First-principles data

Pd (Fm3̄m, No. 225)
functional: DFT-PBE
density of states at the Fermi energy: 2.596 states/eV per atom
average Fermi velocity: 2.501 10⁵ m/s
G_VRH: 44.08 GPa
E_Hill: 121.8 GPa
stiffness matrix element C44: 64.92 GPa
isotropic aggregate V_S: 1.958 km s⁻¹
observed: shear modulus = 50 GPa (fcc, 298 K, annealed), Young's modulus = 124 GPa (in tension), C44 = 71.2 GPa (single crystal), transverse speed of sound = 1900 m/s (fcc)

ordered Zr₀.₅Ti₀.₅H₂ (C2/m, No. 12)
functional: DFT-PBEsol
density of states at the Fermi energy: 0.259 states/eV per atom